DFT results

Task: estimate the r2SCAN+rVV10 result for CsHoZnSe3 (Cmcm).
Answer: 5p orbital population per Cs atom (occupied states) 6.0, occupied Cs 5p band centre relative to the VBM -7.96 eV, 5d orbital population per Ho atom (occupied states) 1.9, 3d orbital population per Zn atom (occupied states) 10, occupied Zn 3d band centre relative to the VBM -6.44 eV and 4p orbital population per Se atom (occupied states) 4.9

Task: estimate the r2SCAN+U+rVV10 result for monoclinic CoSnBr₆ (C2/c, No. 15).
Answer: electron effective mass 3.00 m_e

Q: What does r2SCAN+rVV10 give for monoclinic Sr₄AsSe₂I (P2/m, No. 10)?
A: The volume per atom is 32 Å3/atom.

Task: estimate the r2SCAN+rVV10 result for monoclinic Rb₂BiNpTe₄ (P2/m, No. 10).
Answer: effective mass of electrons along the crystallographic b axis 0.17 m_e, electron effective mass at 7° from the a axis 0.39 m_e and electron mass 7° off the ab-plane normal 0.90 m_e

Q: What does r2SCAN + SOC give for monoclinic BaAgCuF₆ (C2, No. 5)?
A: The orbital contribution to the Ag magnetic moment with spins oriented along [1 0 0.61] is 0.090 μ_B, the orbital contribution to the Cu magnetic moment with spins oriented along [1 0 0.61] is 0.044 μ_B, the orbital contribution to the Ag magnetic moment with spins oriented along [−0.58 0 1] is 0.040 μ_B and the orbital contribution to the Cu magnetic moment with spins oriented along [−0.58 0 1] is 0.089 μ_B.

Q: What does DFT-r2SCAN give for TiCrAs (P-62m)?
A: The R(450 nm) is 52 %, the R(550 nm) is 54 %, the R(633 nm) is 55 % and the R(650 nm) is 55 %.

Task: estimate the DFT-r2SCAN result for monoclinic CaEu(OH)₂I₂ (Cm, No. 8).
Answer: electron effective mass 0.33 m_e

Task: estimate the r2SCAN+U result for Bi2Fe2Ga2O9 (Pbam).
Answer: C11 129 GPa, C12 71.5 GPa, C13 56.4 GPa, C22 153 GPa, C23 63.6 GPa and C33 199 GPa

Q: What does r2SCAN+rVV10 give for Cs2NaTaSe4 (Fddd)?
A: The average Bader volume of Cs is 41.7 Å3, the average Bader volume of Na is 10.2 Å3, the average Bader volume of Ta is 16.2 Å3 and the average Bader volume of Se is 46.7 Å3.

Task: estimate the DFT-r2SCAN result for cubic Ca₂MnH₆ (Fm3̄m, No. 225).
Answer: absolute value of eQV_zz/h at the manganese nucleus 92.1 MHz, highest-frequency Mn NQR line 27.6 MHz, electric field gradient Vzz at H 0.72 ×10²¹ V/m², EFG asymmetry parameter η at the H site 0.00, absolute value of eQV_zz/h at the hydrogen nucleus 0.050 MHz and highest-frequency H NQR line 0.037 MHz

Q: What does DFT-r2SCAN give for rhombohedral Ni₃Sn₂As₂ (R3̄m, No. 166)?
A: The spectral position of the reflectivity minimum is 420 nm and the reflectivity at the dip wavelength is 51 %.

Q: What does DFT-r2SCAN give for tetragonal La₂Ir₃GaGe₄ (P4̄m2, No. 115)?
A: The volume-specific absorption cross-section σ_abs/V of a small sphere in H₂O (400–700 nm) is 19 μm²/μm³ and the volume-specific absorption cross-section σ_abs/V of a small sphere in H₂O (700–1350 nm) is 5.7 μm²/μm³.

Task: estimate the DFT-r2SCAN result for monoclinic BaPt₂Zn₃ (C2/m, No. 12).
Answer: ρλ along the worst axis 51.3 ×10⁻¹⁶ Ω m²

Q: What does DFT-r2SCAN give for hexagonal Pd₂AsTe (P6̄m2, No. 187)?
A: The Pd 4d partial density of states at the Fermi level per eV per Pd atom is 0.36, the As 4s partial density of states at the Fermi level per eV per As atom is 0.094, the As 4p partial density of states at the Fermi level per eV per As atom is 0.50, the Te 5s partial density of states at the Fermi level per eV per Te atom is 0.046 and the Te 5p partial density of states at the Fermi level per eV per Te atom is 0.59.

Q: What does DFT-r2SCAN give for hexagonal HfZr₅ (P6̄2m, No. 189)?
A: The average QTAIM charge of Hf is -0.72 e and the average QTAIM charge of Zr is 0.16 e.

Q: What does DFT-r2SCAN give for orthorhombic Sc₂ZrN₃ (Immm, No. 71)?
A: The unscreened Drude plasma frequency ħω_p is 5.62 eV, the smallest principal Drude plasma energy ħω_p is 5.47 eV, the energy of the lowest-lying plasmon is 2.04 eV, the energy width of the transparent range above the plasmon is 0.62 eV, the −Re(ε)/Im(ε) at a wavelength of 633 nm is 1.2 and the opaque-surface solar absorptance α_sol is 41 %.